DFT results

FrCu3S2 (P-3m1)
functional: r²SCAN+rVV10
energy above hull: 11 meV/atom
density: 4.85 g/cm³
formation energy with spin-orbit coupling: -0.563 eV/atom

LaFe3 (R-3m)
functional: r2SCAN meta-GGA
formation energy: 0.16 eV per atom

MnIn2SbO8 (Cmmm)
functional: HSE06 hybrid DFT
sizes of the largest moments within atomic spheres (Mn): 2.59 μB
sizes of the largest moments within atomic spheres (O): 0.36 μB

Co4Rh (I4/m)
functional: r2SCAN meta-GGA
nearest neighbours (Co–Co): 2.49 Å
nearest neighbours (Co–Rh): 2.55 Å

CaMg4Si2 (P42/mnm)
functional: r2SCAN meta-GGA
formation energy: -0.24 eV per atom

Mg5Sn6 (Immm)
functional: r2SCAN meta-GGA
colour CIELAB (L*): 93
colour CIELAB (a*): -3
colour CIELAB (b*): 30
colour CIELAB (C*): 30

MgHfIrPt (I-4m2)
functional: r2SCAN meta-GGA
volume: 16.4 Å³ per atom

Sc4CoNi2Rh (R-3m)
functional: r2SCAN meta-GGA
site moments (Co): 1.42 μB
site moments (Ni): 0.50 μB
site moments (Rh): 0.21 μB

Sc3Pd (Pnma)
functional: r2SCAN meta-GGA
interband ε2 (3 eV): 9.6
interband ε2 (5 eV): 6.8

Ag3InGa2 (Pmmn)
functional: r2SCAN meta-GGA
plasma frequency: 6.84 eV
rms Fermi velocity: 10.4 ×10⁵ m/s
resistivity times mean free path: 11.8 ×10⁻¹⁶ Ω m²
lowest plasma frequency: 6.27 eV
highest plasma frequency: 7.31 eV
resistivity times mean free path along best axis: 10.5 ×10⁻¹⁶ Ω m²

BaSrMg2In2 (P-3m1)
functional: r2SCAN meta-GGA
shear modulus: 22.0 GPa
Young's modulus: 52.9 GPa
Poisson ratio: 0.20
density: 4.23 g/cm³
hydrostatic bulk modulus: 28.5 GPa
universal anisotropy index: 0.52

Sr5GeSi2 (I4/mcm)
functional: r2SCAN meta-GGA
elastic constant (C11): 65.6 GPa
elastic constant (C12): 15.5 GPa
elastic constant (C13): 21.9 GPa
elastic constant (C33): 51.2 GPa
elastic constant (C44): 23.9 GPa
elastic constant (C66): 31.4 GPa

Fe3Cr2Si3O12 (Cc)
functional: r²SCAN+U
elastic constant (C11): 292 GPa
elastic constant (C12): 108 GPa
elastic constant (C13): 107 GPa
elastic constant (C22): 270 GPa
elastic constant (C23): 132 GPa
elastic constant (C33): 268 GPa

HfZrIrCu (F-43m)
functional: r2SCAN meta-GGA
plasma frequency: 4.42 eV
rms Fermi velocity: 4.19 ×10⁵ m/s
resistivity times mean free path: 11.4 ×10⁻¹⁶ Ω m²

SmNi2Si2 (I4/mmm)
functional: r2SCAN meta-GGA
permittivity at 633 nm (ε1): -0.94
permittivity at 633 nm (ε2): 9.5

Ti3Fe8Al (P3m1)
functional: r2SCAN meta-GGA
mean Bader basin volume (Ti): 10.7 Å³
mean Bader basin volume (Fe): 14.2 Å³
mean Bader basin volume (Al): 11.1 Å³

Cu2NiSn (P4/mmm)
functional: r2SCAN meta-GGA
resistivity times mean free path along worst axis: 8.61 ×10⁻¹⁶ Ω m²

AcCuSb2 (P4/nmm)
functional: r²SCAN+rVV10
band centre from the Fermi level (filled shells, Sb 5s): -9.32 eV
electrons per atom (filled shells, Sb 5p): 3.6
band centre from the Fermi level (filled shells, Sb 5p): -2.71 eV

Ag5Au4Al (P-1)
functional: r2SCAN meta-GGA
electrons per atom (filled shells, Ag 4d): 9.9
band centre from the Fermi level (filled shells, Ag 4d): -4.83 eV
electrons per atom (filled shells, Au 5d): 9.7
band centre from the Fermi level (filled shells, Au 5d): -4.61 eV
electrons per atom (filled shells, Al 3p): 2.6
band centre from the Fermi level (filled shells, Al 3p): -3.96 eV

ZrTa2Si (Cmcm)
functional: r2SCAN meta-GGA
elastic constant (C11): 258 GPa
elastic constant (C12): 101 GPa
elastic constant (C13): 140 GPa
elastic constant (C22): 337 GPa
elastic constant (C23): 115 GPa
elastic constant (C33): 295 GPa

Ni8Si (I4/mmm)
functional: r2SCAN meta-GGA
magnetisation: 0.48 T
spin polarisation at Fermi level: -46 %

Ca2LuSe3 (P-3m1)
functional: r2SCAN meta-GGA
interband ε2 (3 eV): 0.61
interband ε2 (5 eV): 6.3

NdCrO3 (Pnma)
functional: r²SCAN+U
mean Bader charge (Nd): 2.20 e
mean Bader charge (Cr): 1.85 e
mean Bader charge (O): -1.35 e

Cu2ZnGeSe2S2 (Pmn21)
functional: r2SCAN meta-GGA
electron density of states mass: 0.14 m_e
effective density of conduction states at 300 K: 1.3e+18 per cm³
distance to the next conduction band: 0.38 eV
hole mass: 0.67 m_e
hole density of states mass: 0.89 m_e
effective density of valence states at 300 K: 2.1e+19 per cm³

C26H46Si2 (P-1)
functional: r²SCAN+rVV10
bulk over shear modulus: 1.83
longitudinal sound speed: 4.10 km/s
transverse sound speed: 2.30 km/s
mean sound speed: 2.56 km/s
Debye temperature: 376 K
minimum lattice thermal conductivity: 1.2 W/(m K)

MgScNpO6 (P-31c)
functional: r²SCAN shifted to the HSE06 gap
onset of direct absorption at 1 per μm: 2.91 eV
computed onset above band gap: 0.06 eV
onset of direct absorption at 10 per μm: 3.98 eV
direct absorption at 589 nm: 0.00 per μm
efficiency of an ideal solar cell 0.5 μm thick by direct absorption: 5.4 %

Nb3W(PO4)6 (R3)
functional: HSE06 hybrid DFT
computed least direct gap: 0.74 eV

YCo4B (P6/mmm)
functional: r2SCAN meta-GGA
interband ε2 (0.5 eV): 73
interband ε2 (0.75 eV): 56
interband ε2 (1 eV): 48
interband ε2 (1.25 eV): 36
interband ε2 (1.5 eV): 31
interband ε2 (2 eV): 21

In2USnCl8 (P-1)
functional: r²SCAN+rVV10
sizes of spin moments (with spin-orbit coupling, U): 1.77 μB
net spin moment (with spin-orbit coupling): 1.91 μB per formula unit

Lu2Ru3Si5 (P4/mnc)
functional: r2SCAN meta-GGA
states at the Fermi level per eV per atom of its element (Lu 5d): 0.26
states at the Fermi level per eV per atom of its element (Lu 4f): 0.002
states at the Fermi level per eV per atom of its element (Ru 4d): 0.30
states at the Fermi level per eV per atom of its element (Si 3p): 0.12

V6MnFe5 (Immm)
functional: r2SCAN meta-GGA
shear modulus: 97.3 GPa
Young's modulus: 226 GPa
Poisson ratio: 0.16
density: 6.87 g/cm³
hydrostatic bulk modulus: 112 GPa
universal anisotropy index: 0.00

KTc2O2F9 (P2/c)
functional: r²SCAN+rVV10
mean Bader basin volume (K): 18.1 Å³
mean Bader basin volume (Tc): 8.9 Å³
mean Bader basin volume (O): 14.7 Å³
mean Bader basin volume (F): 13.6 Å³